{"compound": "La3Ag2Zn2Si4", "space_group": "Immm", "method": "r2SCAN meta-GGA", "imaginary part of the interband dielectric function at 0.5 eV": 44, "imaginary part of the interband dielectric function at 0.75 eV": 26, "imaginary part of the interband dielectric function at 1 eV": 23, "imaginary part of the interband dielectric function at 1.25 eV": 20, "imaginary part of the interband dielectric function at 1.5 eV": 16, "imaginary part of the interband dielectric function at 2 eV": 16}
{"compound": "Ca4ScAg5", "space_group": "P4/mmm", "method": "r2SCAN meta-GGA", "principal EFG component V_zz at the Sc site [×10²¹ V/m²]": 1.46, "asymmetry parameter of the electric field gradient at Sc": 0.00, "Sc quadrupolar coupling constant C_Q (absolute value) [MHz]": 7.77, "position of the highest-frequency peak in the scandium NQR spectrum [MHz]": 1.66}
{"compound": "ordered ScPt2Ge0.5Si0.5", "space_group": "Amm2", "method": "r2SCAN meta-GGA", "G [GPa]": 69.8, "Young's modulus (Y) [GPa]": 186, "ν": 0.33, "volumetric mass density [g/cc]": 12.4, "incompressibility K [GPa]": 179, "universal elastic anisotropy (A_U)": 1.3}
{"compound": "TiVC", "space_group": "I-42d", "method": "r2SCAN meta-GGA", "Ti 3d orbital occupancy per atom": 2.9, "occupied Ti 3d band centre relative to E_F [eV]": -2.17, "V 3d orbital occupancy per atom": 3.8, "occupied V 3d band centre relative to E_F [eV]": -2.11, "C 2p orbital occupancy per atom": 3.4, "occupied C 2p band centre relative to E_F [eV]": -3.97}
{"compound": "Y3SiN", "space_group": "Cmcm", "method": "r2SCAN meta-GGA", "number of electrons outside the atoms per formula unit": 0.07}
{"compound": "FePd2Pt2", "space_group": "I4/mmm", "method": "r2SCAN meta-GGA", "magnitude of the Fe spin magnetic moment with spin-orbit coupling [μB]": 3.33, "magnitude of the Pt spin magnetic moment with spin-orbit coupling [μB]": 0.32}
{"compound": "Pd9SnSb2", "space_group": "P4/mmm", "method": "r2SCAN meta-GGA", "average Bader volume per Pd atom [Å3]": 16.0, "average Bader volume per Sn atom [Å3]": 15.7, "average Bader volume per Sb atom [Å3]": 17.3}
{"compound": "Hg3Te2Se", "space_group": "Imm2", "method": "r2SCAN+rVV10", "imaginary part of the interband dielectric function at 3 eV": 7.2, "imaginary part of the interband dielectric function at 5 eV": 7.3}
{"compound": "ScCoP", "space_group": "Pnma", "method": "r2SCAN meta-GGA", "plasma energy ħω_p [eV]": 1.68, "root-mean-square Fermi velocity [×10⁵ m/s]": 2.18, "ρ_0 × λ [×10⁻¹⁶ Ω m²]": 40.5, "lowest plasma frequency ω_p [eV]": 1.55, "largest principal plasma frequency [eV]": 1.79, "ρλ product along the best axis [×10⁻¹⁶ Ω m²]": 35.2}
{"compound": "Li3ErSb2", "space_group": "P-3m1", "system": "121Sb Mössbauer spectrum", "method": "r2SCAN meta-GGA", "Sb Mössbauer isomer shift with respect to InSb [mm/s]": 1.78, "Mössbauer quadrupole coupling of antimony [mm/s]": -0.18, "principal EFG component V_zz at the Sb site [×10²¹ V/m²]": 0.40, "asymmetry parameter of the electric field gradient at Sb": 0.00}
{"compound": "FeSn2O2Cl2", "space_group": "C2/m", "method": "r2SCAN+U+rVV10", "energy above hull (E_hull) [meV/atom]": 0.0, "volumetric mass density [g/cc]": 4.84, "formation enthalpy with spin-orbit coupling [eV per atom]": -1.391}
{"compound": "Sr2IrIn2", "space_group": "C2/m", "method": "r2SCAN meta-GGA", "small-sphere absorption in water over the 400–700 nm range [μm²/μm³]": 24, "small-sphere absorption in water over the 700–1350 nm range [μm²/μm³]": 8.0}